Within r²SCAN, cubic perovskite BaRuO$_3$ in Pm$\bar{3}$m is found to have a spin polarisation near the Fermi level of -52.32 %.

Within GGA-PBEsol, CuZn$_2$O$_3$ in I4/mmm is found to have a spin polarisation near the Fermi level of -14.83 %.